Calculated properties

[PBEsol] Ga2MgTe4 (I-42m, no. 121): K0 = 31 GPa
[HSE06] CeCo4B4-type Rh4YB4, Ga_{B}, 1-in-16 replacement: near-Fermi-level density of states (DOS, window half-width ≈ 0.4 eV) = 0.296 states/eV per atom
[PBEsol] Ti2FeAl3 (P63/mmc), (10-10) surface, 8.7 Å film: net magnetic moment μ = 0.12 μB/atom
[HISS] (11-20) HCoOCl surface (P6_3mc, no. 186), 4.9 Å thin film: largest local spin magnetic moment μ_spin = 2.627 Bohr magnetons
[HSE06] VFrN2 (Fd-3m, no. 227), Nb_{V}, 1-in-8 replacement: ΔE_sub = -0.27 eV
[r2SCAN] W4Nb5 (I4/mmm, no. 139), Zr_{Nb} (8-fold site), 1-in-15 replacement: lattice constant a = 9.764 Å, lattice parameter c = 3.227 Å, average of the 8 shortest interatomic distances from the doping site = 2.876 Å, lattice volume change on a per-atom basis = 0.919 %
[r2SCAN+rVV10] GaFe8Sc3 (Cm, no. 8), Co_{Fe} (site 1 of 4), 1-in-24 replacement (remark: doubtful: it includes the strain energy of another functional's geometry): ΔE_sub = -0.43 eV
[PBEsol] (100) IrNb4Ti4 surface (I4/mmm, no. 139), 9.6 Å thin film: surface formation energy = 2.15 J/m2
[GAM] (11-20) Ga3Ba2Si surface (P-6m2, no. 187), 4.3 Å thin film: E_vac − EF = 2.87 eV
[HSE06+D3(BJ)] Hf3S2SeTe3 (Cm, no. 8), isolated sheet, 2L (remark: doubtful): theoretical minimum vertical band gap = 0.276 eV
[EAM (force field)] (110) Pd2PtFe3 surface (Pmmm, no. 47), 8.7 Å thin film: surface formation energy = 1.84 J/m2
[r2SCAN] ScSbSeTe2 (C2/m, no. 12): near-Fermi-level density of states (DOS, window half-width ≈ 0.4 eV) = 0.177 states/eV per atom
[vdW-DF2] TaOCl2Br (C2/m, no. 12), V_{O}[0], 30-atom supercell (remark: doubtful: the moment doesn't fit the electron count, so bands are partly filled on this k-mesh): total spin magnetic moment of the cell = 1.306 Bohr magnetons, largest local spin magnetic moment μ_spin = 0.359 Bohr magnetons
[PBEsol] Sn2HgBi2 (P-1): volume per atom = 28.3 Å³ per atom
[HSE06] Cr2Ti (Fd-3m, no. 227), Y_{Ti}, 1-in-8 replacement: near-Fermi-level density of states (DOS, window half-width ≈ 0.4 eV) = 0.503 states/eV per atom
[N12] Na4Lu4Se5S3 (Cm) (remark: doubtful: it includes the strain energy of another functional's geometry): formation energy per atom = -1.58 eV atom⁻¹